DFT results

TaWSe₃Te (P3m1, no. 156)
functional: r²SCAN+rVV10
remark: doubtful: it includes the strain energy of another functional's geometry
formation enthalpy: -0.61 eV per atom

Ga2AlPAs2 (Imm2), -0.5% biaxial strain in the (001) plane
functional: PBE
cell parameter a: 3.985 Å
length of lattice vector b: 11.95 Å
cell length c: 5.683 Å
density ρ: 4.260 g/cm3
average nearest-neighbor distance ⟨dNN⟩: 2.419 Å
minimum distance from P to its nearest neighbors: 2.390 Å

orthorhombic perovskite BaTiO₃, uniaxial [010] strain of +1.5%
functional: PBEsol
εs: 129.5
measured: unstrained BaTiO3 (orthorhombic perovskite, Amm2): static permittivity 800 (213 to 268 K, approximate, below 100 MHz)

Zn2SeTe (P-4m2)
functional: revTPSS
calculated band gap Eg: 1.04 eV
measured: ZnSe0.5Te0.5 (alloy, F-43m): band gap 2.12 eV

hexagonal LaCl₃, -0.8% equibiaxial strain in (0001)
functional: PBEsol
strain energy: 0.618 meV atom⁻¹
average in-plane normal stress (+ tensile, − compressive): -0.374 GPa

vacancy-ordered double perovskite Cs₂WCl₆
functional: SevenNet-l3i5 (machine-learned potential)
longitudinal acoustic velocity (polycrystalline average): 1.950 km/s
polycrystalline transverse sound velocity: 0.949 km/s
Debye temperature from elastic wave velocities: 99.05 K

Mg₂SbI (P6̄m2, no. 187), P = 0.5 GPa
functional: PBE
electronic DOS g(EF): 0.118 states/eV per atom

Ti₆AlSb (P6̄m2, no. 187), P = 7.5 GPa
functional: r2SCAN
cell parameter a: 5.706 Å
cell length c: 4.615 Å
density ρ: 5.562 g/cm3
average nearest-neighbor distance ⟨dNN⟩: 2.832 Å
average distance from the Al site to its 12 nearest neighbors: 2.840 Å

B2 ScRu (Pm-3m), +2% biaxial strain in the (111) plane
functional: PBEsol
lowest Γ-point phonon frequency excluding acoustic modes (imaginary reported as negative): 207.5 1/cm

Co₂ZrSi₂ (I4/mmm, no. 139)
functional: r2SCAN
average DOS within approximately ±0.2 eV of the Fermi level: 0.441 states/eV per atom

BaSr₂Ti₃O₉ (P3̄m1, no. 164), +1.5% equibiaxial strain in (0001)
functional: PBEsol
lowest Γ-point phonon frequency excluding acoustic modes (imaginary reported as negative): -157.7 1/cm
relative permittivity εr (electronic contribution, averaged over directions): 6.553
zero-frequency electronic refractive index (directional average): 2.560

ScGaAs₂ (R3̄m, no. 166)
functional: PET-MAD-S 1.6 (machine-learned potential)
formation enthalpy: -0.66 eV per atom

BiOF (R3̄m, no. 166), -3.6% equibiaxial strain in (0001)
functional: PBEsol
remark: without LO-TO splitting
ω_max(Γ): 462 1/cm

TiGeO₄ (Cmmm, no. 65), P = 5 GPa
functional: PBEsol
cell parameter a: 6.348 Å
length of lattice vector b: 6.375 Å
cell length c: 2.882 Å
density ρ: 5.253 g/cm3
average nearest-neighbor distance ⟨dNN⟩: 1.899 Å
minimum distance from O to its nearest neighbors: 1.889 Å

Pb₄IBr₇ (Cm, no. 8)
functional: PET-OMAD-S (machine-learned potential)
volume: 37.0 Å³/atom

TiW (Pm-3m), +2.4% uniaxial strain along [111], other dimensions held
functional: EAM (force field)
remark: without LO-TO splitting
ω_max(Γ): 248 1/cm